NH2/NH-terminated β-Si3N4(10-10) (4.5 NH2 nm⁻², 4.5 NH nm⁻²), reaction NH2* + H2S → SH* + NH3 (surface group's replacement), 1.32 nm² simulation cell by transition-state theory on rev-vdW-DF2//r2SCAN+rVV10 (remark: not checked against measurements) → log10 of the rate in s⁻¹ per unoccupied site for gas-phase reactant at 1 Torr crossing the barrier at 100 °C -6.6, log10 of the rate in s⁻¹ per unoccupied site for gas-phase reactant at 1 Torr crossing the barrier at 200 °C -4.9, log10 of the rate in s⁻¹ per unoccupied site for gas-phase reactant at 1 Torr crossing the barrier at 300 °C -3.8, log10 of the rate in s⁻¹ per unoccupied site for gas-phase reactant at 1 Torr crossing the barrier at 400 °C -3.0, lg(k/s⁻¹), intermediate → TS, at 100 °C -1.1, lg(k/s⁻¹), intermediate → TS, at 200 °C 1.7